Computed values

According to PBEsol, a monolayer of SnS-type SnGeS2 with Ge and S in the top sublayer and Sn and S in the bottom sublayer, containing an uncharged 180° domain wall (two domain walls in 6 unit cells, started at a row with the metal on top) (remark: not checked against measurements; the wall may be at a saddle, and functionals differ widely) has a wall line energy γDW (negative values indicate a preference for stripes) of 44.59 meV/Å and a ratio of the peak polar displacement between domain walls to that of the monodomain layer of 0.97.